Simulation summary

Q: What does DFT-HSE06 give for chalcopyrite ZnSnN2?
A: The calculated minimum vertical band gap is 1.179 eV.

Task: estimate the DFT-HSE06 result for Al3As2Sb in I-4m2 (+2.25% equibiaxial strain in (110), other strain components zero).
Answer: calculated minimum vertical band gap 1.647 eV

In the lab, unstrained WS2 (3R, R3m) shows a smallest direct gap of 2.06 eV (77 K, A exciton transition energy, exciton binding not added).
Task: estimate the rVV10 result for 3R-WS2 in R3m (+1.2% shear strain between [11-20] and [1-100]).
Answer: calculated minimum vertical band gap 1.769 eV

Task: estimate the DFT-HSE06 result for Sc3In2GaN6 in P-3m1.
Answer: calculated minimum vertical band gap 3.563 eV

Task: estimate the DFT-r2SCAN result for AgGaSeTe in I2_12_12_1.
Answer: calculated minimum vertical band gap 0.791 eV

Q: What does DFT-r2SCAN give for BaAl2Se2Te2 in Cccm (-1% uniaxial strain along [100])?
A: The calculated minimum vertical band gap is 2.954 eV.

Task: estimate the DFT (LDA) result for CdSnZn2Te4 in I-4.
Answer: calculated minimum vertical band gap 1.158 eV

Q: What does r²SCAN+SOC give for ordered CdS0.4Se0.2Te0.4 in I-4m2?
A: The calculated minimum vertical band gap is 0.684 eV.